DFT results

Calculations on cubic Sr3Y2Ge3O12 (Ia-3d) with r2SCAN with independent particles and HSE06's gap, at long wavelengths yield a long-wave birefringence by independent particles of 0.000 and a long-wave refractive index by independent particles of 1.78.

With r2SCAN+U, we obtain for rhombohedral TiVO3 (R3c) a shear modulus of 83 GPa and a Young's modulus of 217 GPa.

Calculations on rhombohedral Y2Fe17 (R-3m) with r²SCAN yield a shear modulus of 73 GPa and a Young's modulus of 186 GPa.

Calculations on Mn3Cr2Si3O12 garnet with r2SCAN+U yield a net moment of 1.05 μB/atom.

With r²SCAN, we obtain for cubic Mg3Pd4Bi (Im-3m) a ratio of the second-greatest to the greatest of the three principal plasma energies of 1, a share of sunlight that a flat surface absorbs of 27 %, a transmittance of daylight through a film 10 nm thick of 48 %, a plasmonic quality −ε1/ε2 at 633 nm of 1.59, a reflectance at 633 nm of 75 % and a contrast of the reflectance between polarisations at 633 nm of 0 points.

Calculations on rock-salt cadmium sulphide (Fm-3m) with r²SCAN yield a calculated least direct gap of 2.39 eV. Experiment gives CdS (hexagonal, P63mc) a band gap of 2.42 eV.

With r2SCAN+rVV10, for the best-conducting or the mean polarisation, we obtain for rhombohedral Ho3Mg8 (R-3m) (remark: above a zero of ε1 at 0.74 eV that is too damped to count) an energy of the lowest plasmon for the best-conducting or the mean polarisation of 11.42 eV.

Calculations on scheelite-type zirconium germanate with derived from AMSET without the carriers' screening of phonons (r2SCAN's bands fitted to HSE06's, with spin-orbit coupling), and from the phonons' Boltzmann equation (r2SCAN) yield a peak figure of merit with electrons at 900 K for the lattice scaled from 300 K of 0.124.